{"formula": "RhZrSc2", "sg": "Imm2", "xc": "r2SCAN meta-GGA", "bulk modulus [GPa]": 90}